DFT results

RPBE on rescaled r²SCAN geometries run on MoN (Pnma, No. 62), fluorine diffusing interstitially (remark: not checked against measurements; the small cell strains the saddle, raising its energy) finished: migration barrier for diffusion within the (100) plane (without zero-point energy) = 1.95 eV, migration barrier for diffusion within the (100) plane (with zero-point energy from r2SCAN) = 1.93 eV